compound	case	functional	remark	core-level Be 1s binding-energy shift (relative to Be on Si's site at charge -2) [eV]
4H-silicon carbide	S–Be defect pair (S_C–Be_Si), 4H polytype, charge 0, on the C site with 4 Si at 1.89 Å and the Si site with 4 C at 1.89 to 1.90 Å, atom: Be with 3 C at 1.83 to 1.84 Å and 1 S at 2.12 Å, part of the defect	PBEsol ΔSCF on r2SCAN geometries	such values missed their lab check, which had only other elements	1.14